First-principles data

| formula | symmetry | functional | result | experiment |
|---|---|---|---|---|
| Ca4Al2(CO3)(OH)12·5H2O | P1, #1 | r2SCAN+rVV10 | crystallographic density Dx 2.28 g/cm^3; formation energy ΔEcp relative to the most competing phases -6 meV/atom; cohesive energy per atom 4.47 eV/atom | density 2.17 g/cm³ (monocarboaluminate) |
| yttrium actinium silver oxide (Y2AcAg3O6) | P63/mcm, #193 | DFT (r2SCAN) | average volume per atom 18.0 A^3/atom | - |
| PbSO4 | I41/a, #88 | DFT (PBE) | E_f -1.39 eV/atom | PbSO4 (BaSO4 type, Pnma): formation enthalpy -219.9 kcal/mol (298 K) |
| K2NiI2Br2 | I4/mmm, #139 | r2SCAN+rVV10 | calculated bandgap 1.47 eV | - |
| vanadium oxide (V3O7) | P21/m, #11 | r2SCAN+rVV10 | crystallographic density Dx 3.59 g/cm^3; formation energy ΔEcp relative to the most competing phases 36 meV/atom; cohesive energy per atom 6.00 eV/atom; N(EF) 0.14 per eV per atom | V3O7 (C2/c): density 3.58 g/cm³ |
| potassium copper fluoride (KCuF4) | P4/mbm, #127 | DFT (r2SCAN) | crystallographic density Dx 3.60 g/cm^3; cohesive energy per atom 3.57 eV/atom | - |
| cesium tin arsenide (CsSnAs) | P63mc, #186 | optB86b-vdW | crystallographic density Dx 5.08 g/cm^3; formation energy ΔEcp relative to the most competing phases -19 meV/atom | - |
| La5As3Te | P63/mcm, #193 | DFT (r2SCAN) | highest magnetic moment on any atom 0.37 Bohr magnetons; saturation magnetisation μ_0M_s 0.11 T; absolute value of the spin polarization at EF 32 %; E(lowest non-FM order) − E(FM) 25 meV per magnetic atom | - |
| GaSbO4 | I41md, #109 | HSEsol | E_f -1.75 eV/atom | - |
| intermetallic LiFePt2 | P4/mmm, #123 | DFT (PBE) | average volume per atom 13.7 A^3/atom | - |
| SrCaSi2N4 | P-1, #2 | DFT (r2SCAN) | crystallographic density Dx 3.74 g/cm^3; formation energy ΔEcp relative to the most competing phases 14 meV/atom; cohesive energy per atom 5.45 eV/atom | - |
| Li6CuFe2O10 | P-1 | r2SCAN+U | crystallographic density Dx 3.76 g/cm^3; formation energy ΔEcp relative to the most competing phases 86 meV/atom; N(EF) 0.27 per eV per atom | - |